rhombohedral MnAl2TiO6 (R3, rhombohedral) / PBEsol / total magnetic moment per atom 0.5 Bohr magnetons per atom
Co (Fm-3m), at 10 GPa / PBEsol / total magnetic moment per atom 1.6 Bohr magnetons per atom [lab value: Co (fcc, Fm-3m) at ambient pressure: saturation moment per atom = 1.753 μB (0 K)]
Pt2VPdGe2Si2 (Pm) / PBEsol / total magnetic moment per atom 0.1 Bohr magnetons per atom
trigonal MnRu2CoGe2 (P3m1, trigonal) / vdW-DF-cx / total magnetic moment per atom 0.7 Bohr magnetons per atom
MnCoS2 (R-3m), +2% uniaxial strain along [0001], other dimensions held / PBEsol / total magnetic moment per atom 1.1 Bohr magnetons per atom
CaMnSn (P4/nmm) / WC+SOC (remark: not the ground state) / total magnetic moment per atom 1.2 Bohr magnetons per atom
cubic barium nickel tungstate (Ba2NiWO6) (Fm-3m, cubic) / mBJ / total magnetic moment per atom 0.2 Bohr magnetons per atom
LaCoPtSi2 (I-4m2), on the lattice of LaCoCuSi2 / PBEsol / total magnetic moment per atom 0.2 Bohr magnetons per atom